{"formula": "EtI adsorbed on amorphous SiO2 with 4.1 F per nm²", "case": "associative (non-dissociative) adsorption at 0.69 nm⁻²", "xc": "rev-vdW-DF2//r²SCAN+rVV10", "remark": "not checked against measurements; one small patch, and a learned potential made the glass; the surface is metastable, as it has a lower form", "Ead (negative values indicate attraction to the surface) [eV]": -0.43}